DFT results

A (100)-oriented slab of CaPtAl (ca. 7 Å thick, outermost aluminum exchanged for silicon) was studied in PBEsol, where its work function equals 4.1 eV.
Within PBEsol, the (10-11) surface of Mo6Ni7 (R-3m) (4.0 Å film) is found to have a work function of 4.5 eV.
The (110) surface of Sc5PdNi4 (P4/mmm) (4.5 Å film) was studied in PBEsol, where its work function equals 3.3 eV.
Within PBEsol, the tetragonal La4YSe5 (001) surface (No. 87) (11.9 Å thick layer) is found to have a work function of 2.5 eV.
Within LDA, the tetragonal CaNi4Sb2 (100) surface (No. 136) (7.5 Å thick layer) is found to have a work function of 4.3 eV.
Within vdW-DF-cx, the cubic Ti2NbIn (110) surface (No. 225) (11.6 Å thick layer) is found to have a work function of 4.5 eV.
Within MS0, a (0001)-oriented slab of Fe (ca. 8 Å thick, outermost iron exchanged for silver) (remark: doubtful) is found to have a work function of 4.7 eV.
the tetragonal MoNi2Zn (110) surface (No. 123) (7.4 Å thick layer) was studied in HSE06, where its work function equals 4.3 eV.
Within LDA, the tetragonal LaRuNiAs2 (100) surface (No. 129) (8.5 Å thick layer) is found to have a work function of 4.2 eV.
The (001) surface of NbW (P4/nmm) (6.5 Å film) was studied in PBEsol, where its work function equals 4.0 eV.
Within PBEsol, the monoclinic Sc6SiSe3S2 (010) surface (No. 12) (5.6 Å thick layer) is found to have a work function of 3.0 eV.
The (110) surface of MnFeNiGa (F-43m) (8.0 Å film) was studied in PBEsol (remark: doubtful), where its work function equals 4.8 eV.
A (010)-oriented slab of Hf2ZrIn3 (film thickness ca. 13 Å, Miller indices {110} in the underlying tetragonal lattice, Cd substitution at the outermost In positions) was studied in optB88-vdW, where its work function equals 4.0 eV.
the tetragonal NbRu3Ge2 (101) surface (No. 123) (8.6 Å thick layer) was studied in PBEsol, where its work function equals 4.5 eV.
Within r²SCAN, the (001) surface of AlSn4 (Ccce) (6.6 Å film) is found to have a work function of 4.2 eV.
the orthorhombic BaPtZn3 (010) surface (No. 36) (18.0 Å thick layer) was studied in N12 (remark: doubtful: the cells may differ in a second way, such as a distortion that only some of them made, so their differences needn't come from the stated change), where its work function equals 2.5 eV.
The (010) surface of MnRh6Al5 (Cmmm) (6.3 Å film) was studied in r²SCAN, where its work function equals 4.8 eV.
the monoclinic Mg2Y6C (110) surface (No. 12) (11.4 Å thick layer) was studied in v2-sregTM, where its work function equals 3.8 eV.
Within PBEsol, the monoclinic Ba2GaSnAs (010) surface (No. 11) (9.2 Å thick layer) is found to have a work function of 3.2 eV.
The point defect Br_Se in a sheet of PtSSe (1 out of 12) was studied in AM05 (remark: doubtful), where its work function equals 4.9 eV.
A (10-10)-oriented slab of MgLaPd2Ge2 (roughly 8 angstroms thick, using the ordered phase's crystallographic axes, outermost palladium atoms replaced by silver) was studied in HISS+SOC, where its work function equals 4.4 eV.
Within PBEsol, the (110) surface of ZnInSn (F-43m) (4.6 Å film) is found to have a work function of 4.2 eV.
Within PBEsol, the (110) surface of LaHfRh2 (P4/mmm) (9.2 Å film) is found to have a work function of 3.3 eV.
the orthorhombic Sc2Cu2Sn (110) surface (No. 65) (3.9 Å thick layer) was studied in r2SCAN+SOC, where its work function equals 3.5 eV.